Simulation summary

crystal & symmetry & case & functional & remark & electronic DOS in a window of about ±0.4 eV centered on the Fermi energy [states/eV per atom] \\
\hline
trigonal Au$_2$Ba$_3$P$_4$Zn$_2$ & P-3m1 & $\mathrm{P_{Au}}^{×}$, 33-atom cell & OFR2 & - & 0.183 \\
monoclinic InMg$_5$ & C2/m & - & mBEEF & doubtful & 0.383 \\
NiSi & Pmmn & - & TM & - & 0.270 \\
orthorhombic Co$_2$NbTa$_2$W & Fmm2 & - & r2SCAN+rVV10 & - & 0.841 \\